Computed values

Rb₂CeCu₂Se₄ (C2/m) by r2SCAN+rVV10 => energy separation ΔE to the next valence band 0.23 eV
MgBeH4 (I41/amd) by DFT (r2SCAN) => energy separation ΔE to the next valence band 0.00 eV
monoclinic NaRaBS$_3$ (C2/m) by DFT (r2SCAN) => energy separation ΔE to the next valence band 0.07 eV
K4La3BiO8 (R-3m) by DFT (r2SCAN) => energy separation ΔE to the next valence band 0.71 eV
LaAuTe2 (Pm) by r2SCAN+rVV10 => energy separation ΔE to the next valence band 0.17 eV
rhombohedral ZnO (zinc monoxide) (R3m) by DFT (r2SCAN) => energy separation ΔE to the next valence band 0.00 eV
tetragonal Na$_2$BaPbO$_4$ (I$\bar{4}$2m) by DFT (r2SCAN) => energy separation ΔE to the next valence band 0.04 eV
Mg5(BO3)3F (Pnma) by DFT (r2SCAN) => energy separation ΔE to the next valence band 0.00 eV
orthorhombic SrB$_2$Se$_6$ (Cmc2$_1$) by r2SCAN+rVV10 => energy separation ΔE to the next valence band 0.00 eV
orthorhombic SrSnS$_2$ (Pmn2$_1$) by r2SCAN+rVV10 => energy separation ΔE to the next valence band 0.00 eV
orthorhombic Na$_2$UO$_4$ (sodium monouranate) (Cmmm) by DFT (r2SCAN) => energy separation ΔE to the next valence band 0.58 eV
orthorhombic Cs$_2$CdTiS$_4$ (Fddd) by r2SCAN+rVV10 => energy separation ΔE to the next valence band 0.15 eV
orthorhombic TiO(SeO$_4$) (Pnma) by DFT (r2SCAN) => energy separation ΔE to the next valence band 0.00 eV
RbK3Ag2Sb2 (Pm) by r2SCAN+rVV10 => energy separation ΔE to the next valence band 0.25 eV
monoclinic K$_2$MgHfSe$_4$ (P2/m) by r2SCAN+rVV10 => energy separation ΔE to the next valence band 0.01 eV
monoclinic BeAlF$_5$ (C2/c) by DFT (r2SCAN) => energy separation ΔE to the next valence band 0.09 eV
CaBi2O3(TeO3) (R3) by DFT (r2SCAN) => energy separation ΔE to the next valence band 0.82 eV
(NH₄)₂SrFe(CN)₆·2H₂O (C2/c) by r2SCAN+rVV10 => energy separation ΔE to the next valence band 0.00 eV
Sr2AcSbO6 (P21/c) by DFT (r2SCAN) => energy separation ΔE to the next valence band 0.00 eV
C10H6Cl4GaNSe2 (P-1) by r2SCAN+rVV10 => energy separation ΔE to the next valence band 0.29 eV
O3-sodium cobalt oxide (R$\bar{3}$m) by r2SCAN+U => energy separation ΔE to the next valence band 0.40 eV
K3NaCu2P2 (Pm) by DFT (r2SCAN) => energy separation ΔE to the next valence band 0.15 eV
triclinic C$_{28}$H$_{32}$CdN$_2$O$_4$P$_2$S$_4$ (P$\bar{1}$) by r2SCAN+rVV10 => energy separation ΔE to the next valence band 0.39 eV
Na3CdIn3Cl8 (R-3m) by r2SCAN+rVV10 => energy separation ΔE to the next valence band 0.00 eV